Simulation summary

r2SCAN+rVV10 gives the band of the antisymmetric C-H stretch of CH3 bonded to two Al (the lower in wavenumber of 2 such; one mode per cell) at the reacting site after the step O-SiMe3* + Al2Me6 → O-Al2Me5* + SiMe4 (earlier: SiMe3(NMe2) binds at O-H and loses NMe2 as HNMe2) on α-cristobalite SiO2(101) with 4.9 single silanols per nm² (1.6 nm² cell) (remark: not checked against measurements; the product may have lower forms) an out-of-plane IR intensity per cell of 0.7 km/mol.